[rev-vdW-DF2] C2H6(ads) on NiSi2(111) with Si termination (remark: this method missed its lab check): adsorption energy ΔE_ads (exothermic negative) = -0.21 eV, formation energy ΔEf with respect to gaseous CH4 and H2 = 0.51 eV
[RPA@PBEsol//r2SCAN+rVV10] HBr adsorbed at the bare (101) facet of anatase-phase TiO2, intact molecule, surface coverage 0.86 nm^-2 (remark: not checked against measurements; at best metastable, as a reacted form is lower in r2SCAN+rVV10): adsorbate binding energy Eb (more negative = stronger binding) = -0.34 eV
[RPBE-D3//r2SCAN+rVV10] CO adsorbed on α-cristobalite SiO2(101) with 4.9 F per nm², coverage 0.61 per nm², intact (remark: not checked against measurements): adsorbate binding energy Eb (more negative = stronger binding) = -0.15 eV
[rev-vdW-DF2] Co(0001)-adsorbed Si(CH3)3(N(C(CH3)(NCH3))(CH3)) (remark: this method missed its lab check): adsorption energy ΔE_ads (exothermic negative) = -1.39 eV, formation energy relative to CH4(g), NH3(g), SiH4(g) and H2(g) = 3.55 eV
[RPA+rSE@PBEsol//r2SCAN+rVV10] EtOH adsorbed on chlorinated monoclinic HfO2(-111), with 2.3 terminal Cl and 6.9 bridging Cl per nm², intact molecule, surface coverage 0.76 nm^-2 (remark: not checked against measurements): adsorbate binding energy Eb (more negative = stronger binding) = -0.68 eV
[r2SCAN+rVV10//rev-vdW-DF2] AlI3 adsorbed on Al-terminated θ-CuAl2(001) precovered with 15.7 Al per nm², surface cell area 1.46 nm² (remark: the same calculation in rev-vdW-DF2 missed its lab check on clean surfaces; an adsorbed state may be short-lived): adsorption energy ΔE_ads (exothermic negative) = -2.06 eV, E_ads − E_ads(clean surface), positive if weaker = 0.08 eV
[vdW-DF2] SiH2Cl2 adsorbed on bare Cu(100), coverage 0.99 per nm², intact (remark: the same calculation in r2SCAN+rVV10 missed its lab check; at best metastable, as a reacted form is lower in r2SCAN+rVV10): adsorbate binding energy Eb (more negative = stronger binding) = -0.29 eV
[rev-vdW-DF2] SO2 adsorbate on a clean NiSi(010) substrate, space group Pnma (No. 62, standard setting), b shortest, intact molecule, surface coverage 0.89 nm^-2 (remark: not checked against measurements; may include a relaxation of the slab itself; the thin slab distorts; the surface is metastable, as it has a lower form): adsorbate binding energy Eb (more negative = stronger binding) = -3.03 eV
[rev-vdW-DF2] SiH3N(CH3)2 adsorbed on Si-terminated TaSi2(10-12) (remark: this method missed its lab check; some starts fell apart, so it may be short-lived): adsorption energy ΔE_ads (exothermic negative) = -1.66 eV, formation energy relative to CH4(g), NH3(g), SiH4(g) and H2(g) = -0.04 eV
[r2SCAN+rVV10] CoCp2 adsorbed on Si(100)-(2×1), with one H on each dimer atom, intact molecule, surface coverage 0.85 nm^-2 (remark: not checked against measurements; the gap nearly closes, so it's sensitive to the cell and method): adsorbate binding energy Eb (more negative = stronger binding) = -0.51 eV
[HSE06-D3//r2SCAN+rVV10] H2O2 on an a-Al2O3 surface with an OH density of 7.2 nm⁻², intact molecule, surface coverage 0.90 nm^-2 (remark: not checked against measurements; one small patch, and a learned potential made the glass; the surface is metastable, as it has a lower form): adsorbate binding energy Eb (more negative = stronger binding) = -1.17 eV
[rev-vdW-DF2] SiH4/W(110) (remark: this method missed its lab check): adsorption energy ΔE_ads (exothermic negative) = -2.69 eV
[r2SCAN+rVV10//rev-vdW-DF2] adsorbed cyclo-CH(CH2CH3)CH2CH2CH2CH2CH2 on the (111) surface of molybdenum (remark: the same calculation in rev-vdW-DF2 missed its lab check): adsorption energy ΔE_ads (exothermic negative) = -0.94 eV, formation energy ΔEf with respect to gaseous CH4 and H2 = 4.76 eV
[ωB97M-V//r2SCAN+rVV10] Hf(NEtMe)4 adsorbed on 4H-SiC(0001), with one H on each top Si atom, intact molecule, surface coverage 0.64 nm^-2 (remark: not checked against measurements): adsorbate binding energy Eb (more negative = stronger binding) = -0.78 eV
[vdW-DF2] Al(NMe2)3 adsorbed on Ru(0001), with a full layer of H in fcc hollows, intact molecule, surface coverage 0.99 nm^-2 (remark: not checked against measurements; counts from the monomer, though the vapour can be largely dimers; a bond of the surface opens): adsorbate binding energy Eb (more negative = stronger binding) = -0.84 eV
[HSE06-D3//r2SCAN+rVV10] NH2 adsorbate on hydroxylated hexagonal wurtzite ZnO(10-10) with surface densities of 3.0 nm⁻² terminal OH, 3.0 nm⁻² bridging OH and 3.0 nm⁻² H2O, intact molecule, surface coverage 0.75 nm^-2 (remark: not checked against measurements): adsorbate binding energy Eb (more negative = stronger binding) = -0.24 eV
[r2SCAN+rVV10//rev-vdW-DF2] SiI3N(CH3)2 adsorbed on Si-terminated TiSi(210) (axes b < c < a) (remark: the same calculation in rev-vdW-DF2 missed its lab check): adsorption energy ΔE_ads (exothermic negative) = -1.33 eV, formation energy referenced to gas-phase CH4, NH3, SiH4, HI and H2 = -1.86 eV
[optB88-vdW//rev-vdW-DF2] Al(N(CH3)2)3/Al3Ta(110) (Al-terminated) (remark: the same calculation in rev-vdW-DF2 missed its lab check): adsorption energy ΔE_ads (exothermic negative) = -2.99 eV, formation energy ΔEf with respect to solid aluminum and gaseous CH4, NH3 and H2 = 1.64 eV
[rev-vdW-DF2] N2 adsorbate on IrSi(011) with Si termination, indexed with axes b < a < c (remark: this method missed its lab check): adsorption energy ΔE_ads (exothermic negative) = -0.12 eV, formation energy ΔEf with respect to gaseous NH3 and H2 = 1.57 eV
[r2SCAN+rVV10] WF6 on fluorinated rutile SnO2(110) (4.7 terminal F and 4.7 bridging F per nm²), intact molecule, surface coverage 0.78 nm^-2 (remark: not checked against measurements; depends on the slab's thickness): adsorbate binding energy Eb (more negative = stronger binding) = -0.40 eV
[rev-vdW-DF2//r2SCAN+rVV10] H2O/Ge(100) adsorption system, bare p(2×2) substrate with buckled dimers, intact molecule, surface coverage 0.78 nm^-2 (remark: the same calculation in r2SCAN+rVV10 missed its lab check): adsorbate binding energy Eb (more negative = stronger binding) = -0.48 eV
[rev-vdW-DF2//r2SCAN+rVV10] N2O on β-Si3N4(0001) with 6.0 F and 6.0 NH per nm², intact molecule, surface coverage 0.67 nm^-2 (remark: not checked against measurements): adsorbate binding energy Eb (more negative = stronger binding) = -0.20 eV
[rev-vdW-DF2] adsorbed HfF4 on clean RuO2(110), intact molecule, surface coverage 0.85 nm^-2 (remark: the same calculation in r2SCAN+rVV10 missed its lab check): adsorbate binding energy Eb (more negative = stronger binding) = -2.34 eV
[RPBE-D3//r2SCAN+rVV10] SiH3(NiPr2) on (2×1) Si0.5Ge0.5(100) with the dimer dangling bonds saturated by hydrogen, one H per dimer atom, intact molecule, surface coverage 0.82 nm^-2 (remark: not checked against measurements; one random arrangement of the alloy): adsorbate binding energy Eb (more negative = stronger binding) = -0.44 eV
[RPBE-D3//r2SCAN+rVV10] EtOH adsorbed on bare monoclinic ZrO2(-111), intact molecule, surface coverage 0.75 nm^-2: adsorbate binding energy Eb (more negative = stronger binding) = -1.19 eV
[r2SCAN+rVV10//rev-vdW-DF2] N2 adsorbed on Ir(211) already carrying 11.0 F adatoms per square nanometre, surface cell area 1.09 nm² (remark: the same calculation in rev-vdW-DF2 missed its lab check on clean surfaces; the layer rearranges into a higher form than its reference, and a lower one may exist): adsorption energy ΔE_ads (exothermic negative) = -0.40 eV, E_ads − E_ads(clean surface), positive if weaker = 0.73 eV
[rev-vdW-DF2] SiMe2(NMe2)2 adsorbed on bare θ-TaN(0001), ending in Ta, intact molecule, surface coverage 1.12 nm^-2 (remark: the same calculation in r2SCAN+rVV10 missed its lab check; the surface is metastable, as it has a lower form; at best metastable, as a reacted form is lower in r2SCAN+rVV10): adsorbate binding energy Eb (more negative = stronger binding) = -1.64 eV
[rev-vdW-DF2] SiF3I adsorbed on Si-terminated hexagonal MoSi2(10-11) (remark: this method missed its lab check): adsorption energy ΔE_ads (exothermic negative) = -0.36 eV, formation energy relative to HF(g), SiH4(g), HI(g) and H2(g) = -4.78 eV
[r2SCAN+rVV10//rev-vdW-DF2] RhH(PF3)4 adsorbed at the Si-terminated (011) face of MnP-structured RhSi, with axes b < a < c (remark: the same calculation in rev-vdW-DF2 missed its lab check): adsorption energy ΔE_ads (exothermic negative) = -0.79 eV, formation energy ΔEf with respect to solid rhodium and gaseous HF, PH3 and H2 = -9.15 eV
[rev-vdW-DF2] AlH3 adsorbed on Al/Rh-terminated RhAl(110) (remark: this method missed its lab check): adsorption energy ΔE_ads (exothermic negative) = -3.24 eV, formation energy using bulk aluminum and the gas-phase H2 molecule as references = -1.86 eV
[rev-vdW-DF2] atomic N adsorbed on TiN(111), with a full layer of O in the places of the next N, and H on one O in three, adsorbate density 1.08 nm^-2 (remark: not checked against measurements; an idealized termination; a bond of the surface opens): adsorbate binding energy Eb (more negative = stronger binding) = -5.31 eV, adsorption energy using one-half the total energy of free N2 as the zero = -0.15 eV
[optB88-vdW//rev-vdW-DF2] C2H2* on Al/Ni-terminated NiAl(110) precovered with 3.2 I*/nm², surface cell area 0.94 nm² (remark: the same calculation in rev-vdW-DF2 missed its lab check on clean surfaces): adsorption energy ΔE_ads (exothermic negative) = -2.18 eV, E_ads − E_ads(clean surface), positive if weaker = -0.11 eV